First-principles data

baddeleyite-type hafnium oxide, defect pair of a Ba atom occupying a Hf lattice site and a Ti atom occupying a Hf lattice site (Ba_Hf–Ti_Hf), charge -3, spin 1/2, about C1 symmetry, nucleus: Hf with 7 O at 2.06 to 2.21 Å, 3.2 Å from the atom with the most spin by HSE06 (remark: hardly checked against measurements for such a metal; the isotropic part lacks core polarization) => ¹⁷⁷Hf HFC principal value A_ii (lowest in magnitude) 15.8 MHz, ¹⁷⁷Hf A-tensor eigenvalue of intermediate magnitude 16.3 MHz, ¹⁷⁷Hf principal hyperfine coupling constant (largest in magnitude) 17.0 MHz
HfZrO4 (Pc), N on O's site next to Ta on Hf's site, polar orthorhombic phase, Hf and Zr in alternate (001) planes, charge -1, spin 1/2, on the O site with 2 Hf and 2 Zr at a mean 2.19 Å, about C1 symmetry, nucleus: Hf with 7 O at 2.03 to 2.29 Å, 3.82 Å from the atom with the most spin by HSE06 (remark: hardly checked against measurements for such a metal; the isotropic part lacks core polarization) => ¹⁷⁷Hf HFC principal value A_ii (lowest in magnitude) 2.68 MHz, ¹⁷⁷Hf A-tensor eigenvalue of intermediate magnitude 2.72 MHz, ¹⁷⁷Hf principal hyperfine coupling constant (largest in magnitude) 4.01 MHz